Q: What does rVV10 give for Ni31Si12 (P321)?
A: The net moment is 0.0 μB per atom.

Task: estimate the HSEsol result for Ruddlesden-Popper Sr2TiO4 (I4/mmm) (remark: of the electrons alone, at long wavelengths).
Answer: refractive index 2.06 and birefringence 0.0289